Simulation summary

YMgRu (P6̄2m, hexagonal) | r²SCAN | absorption cross section per unit volume of a small sphere in water from 400 to 700 nm: 14 μm²/μm³ | absorption cross section per unit volume of a small sphere in water from 700 to 1350 nm: 4.0 μm²/μm³